Calculated properties

Formula; Space group; Case; Theory; Atomic volume [A^3/atom]
Ca2PtRhSi2; P21/m; biaxially strained by +1.5% in the (001) plane; PET-OMat-S (machine-learned potential); 20.5
HfTiMoPd; P4mm; biaxially strained by +2.4% in the (001) plane; PET-OMat-S (machine-learned potential); 17.5
NbSnPt2S8; P2/m; -; rVV10; 20.8
ordered Sc2Te0.25S0.75; I4mm; -; PBEsol; 21.1